Mg₃CdTe₄ (magnesium cadmium telluride) [P4̄3m], La_{Mg}, chemically ordered alloy
functional: r2SCAN+rVV10
remark: this charge state isn't settled
distance from the La atom to its nearest neighbour, Te (charge 0): 3.20 Å
displacement of the La atom from the lattice site (charge 0): 0.04 Å
distance from the La atom to its nearest neighbour, Te (charge -1): 3.12 Å
displacement of the La atom from the lattice site (charge -1): 0.25 Å